DFT results

La<sub>3</sub>N<sub>2</sub> (P-3m1)
functional: r²SCAN+D4
bulk modulus B: 61 GPa

β-AgVO<sub>3</sub> (Cm)
functional: r²SCAN
bulk modulus B: 89 GPa